formula & space group & case & functional & remark & rigid-block cohesive strength estimated at the separation of maximum traction in r2SCAN [GPa] \\
\hline
vanadium monocarbide & Fm3̄m, cubic & cleavage along the (110) plane, cut between atomic planes 1.47 Å apart, with V and C outermost on both sides & PBEsol on rescaled r²SCAN geometries & not checked against measurements; may be of another magnetic state & 55.7 \\
gallium(III) phosphide & F4̄3m, cubic & cleavage along the (111) plane, cut between atomic planes 2.36 Å apart, with Ga outermost on one side and P on the other & r²SCAN+rVV10 on r²SCAN geometries & not checked against measurements & 21.5 \\